Calculated properties

When ZnSnO3 (R32) is calculated with LDA, the m_h* (harmonic average over directions) is 1.641 m0, the G_VRH is 64.43 GPa, the aggregate Young's modulus Y (VRH) is 173.1 GPa, the C11 is 301.3 GPa, the C12 is 168.7 GPa and the C13 is 120.8 GPa.

We ran GLLB-SC on CaCdZn2Br8 (P-1, #2) (remark: doubtful) and found that its m_h* (harmonic average over directions) is 2.046 m0.

When NaLaOSe (R3m) is calculated with r2SCAN (remark: doubtful), the m_h* (harmonic average over directions) is 0.770 m0.

We ran r2SCAN on a free-standing 2D crystal of PtS2 (P-3m1, #164) (1-layer slab) (remark: doubtful) and found that its m_h* (harmonic average over directions) is 0.784 m0.

We ran PBE+D3(BJ) on HfPtSSe3 (Cm, #8) and found that its m_h* (harmonic average over directions) is 0.528 m0, its G_VRH is 21.61 GPa, its aggregate Young's modulus Y (VRH) is 55.65 GPa and its Poisson's ratio ν_H in the Hill approximation is 0.287.

We ran PBE on Ti2N2O (Cmc21, #36) (remark: doubtful) and found that its m_h* (harmonic average over directions) is 1.826 m0.

When tetragonal SrHfO3 (I4/mcm) is calculated with r2SCAN (remark: doubtful), the m_h* (harmonic average over directions) is 2.137 m0.

We ran PBE on Rb2SnBrCl5 (I4mm, #107) (remark: doubtful) and found that its m_h* (harmonic average over directions) is 1.533 m0.

When ordered K0.5Na0.5InTe2 (I422, #97) is calculated with PBEsol, the m_h* (harmonic average over directions) is 0.506 m0 and the mixing energy relative to KInTe2 and NaInTe2 in the I4/mcm structure is 5.341 meV/atom.

When ordered Ba0.5Sr0.5Zr0.5Ti0.5O3 (F-43m, #216) is calculated with PBE (remark: doubtful), the m_h* (harmonic average over directions) is 1.175 m0.

When Sn2SiGeO8 (P1) is calculated with revPBE (remark: doubtful), the m_h* (harmonic average over directions) is 5.334 m0.

We ran SCAN on ordered PbZr0.5Hf0.25Ti0.25O3 (Amm2, #38) (remark: doubtful) and found that its m_h* (harmonic average over directions) is 0.562 m0.

When a free-standing 2D crystal of GeAs is calculated with PBEsol, the m_h* (harmonic average over directions) is 0.312 m0.

We ran PBE+D3(BJ) on a free-standing 2D crystal of ordered InSe0.5S0.5 (P3m1, #156) (4L) and found that its m_h* (harmonic average over directions) is 2.097 m0.

We ran PBEsol on ordered LuTa0.5Nb0.5O4 (P2, #3) and found that its m_h* (harmonic average over directions) is 1.725 m0.

When SrPbTi2O6 (Fm-3m, #225) is calculated with revTPSS (remark: doubtful), the m_h* (harmonic average over directions) is 1.375 m0.